Simulation summary

PBEsol gives LaAuGe₂ (space group R3̄m) a ΔEf of -0.62 eV/atom.
r2SCAN predicts that rutile-type ZrO₂ (space group P4₂/mnm) (external pressure of 4 GPa) (remark: without LO-TO splitting) has a top zone-centre optical mode of 800 cm-1. Experimentally, ZrO2 (monoclinic, P21/c) at ambient pressure has a highest zone-centre phonon of 757 cm⁻¹ (highest Raman-active mode, Raman spectroscopy).
PBEsol predicts that Ru2RhCo (space group P2/m) has a speed of sound (longitudinal, polycrystalline) of 6.945 km/s, a S-wave velocity of the polycrystalline material of 4.054 km/s and an elastic Debye temperature θD of 574.5 K.
SG4 predicts that MgYPdAu (space group F4̄3m) has a ΔEf of -0.74 eV/atom.
r2SCAN predicts that SrMn₂Sb₂ (space group P3̄m1) (remark: not the ground state; doubtful: it relaxed to a cell whose proportions differ from the given one's by over 8%) has a N(E) within ~0.2 eV of EF of 0.247 states/eV per atom, a spin polarisation of the electronic states near the Fermi level of -59.27 % and a largest atomic spin magnetic moment of 4.406 Bohr magnetons.
MACE-MPA-0 (machine-learned potential) predicts that HgPb2ICl3 (space group Cm) (remark: doubtful: it relaxed to a cell whose proportions differ from the given one's by over 8%) has an average volume per atom of 43.0 A^3/atom.
HSE06 predicts that SrAg₂Al₃ (space group P6/mmm) has a ΔEf of -0.28 eV/atom.
HSE06 predicts that NiRu3Cu8 (space group P-3m1) (on the lattice of Co3NiCu8) has a calculated Eg of 0.00 eV.
SevenNet-0 (machine-learned potential) predicts that ordered Sr₁.₅Ca₀.₅Zn (space group P4/mmm) has a bulk modulus B of 18 GPa.
r2SCAN predicts that ordered InP₀.₈Sb₀.₂ (space group R3m) has a lowest ω_opt(Γ) (< 0 if imaginary) of 30.46 cm-1 and a lattice thermal conductivity κ⊥ (normal to c) at 300 K of 18.52 W m⁻¹ K⁻¹.
HSE06+BSE gives ordered Cs₀.₅Rb₀.₂₅K₀.₂₅F (space group P2/m) an exciton binding energy (lowest direct state) of 1.277 eV, a first bright exciton energy EX of 6.250 eV and a n(589 nm) with excitonic effects of 1.585.
SevenNet-0 (machine-learned potential) gives LiYPdSn (space group F-43m) a bulk modulus B of 85 GPa.
r2SCAN predicts that Ti₂InC (space group R3m) has a ΔEf of -0.80 eV/atom.
HSE06 gives ordered Sn₀.₅Ge₀.₅ (space group Pmna) a N(E) within ~0.4 eV of EF of 0.055 states/eV per atom.
GLLB-SC gives Ruddlesden-Popper Ba₂SnO₄ (space group I4/mmm) (uniaxial [100] strain of +3%) a calculated Eg of 5.06 eV.
rSCAN predicts that cubic antiperovskite Ca₃SnO (ε_biax = +1.5% in the (111) plane) has a strain energy Es of 4.592 meV atom⁻¹ and a ⟨σ∥⟩ (tension positive) of 2.025 GPa.